LaPdSiSn2 (space group I4mm) by PBEsol+DMFT → largest lasting magnetic moment of any d shell in the paramagnetic regime 0.014 μB, largest instantaneous d-shell moment m_inst 0.712 μB, mass enhancement m*/m 1.003
Ga2In3N8Sc3 (space group P2/m) by r2SCAN+D3(BJ) → relative permittivity ε_r (electronic contribution, averaged over directions) 8.366, mean long-wavelength refractive index 2.892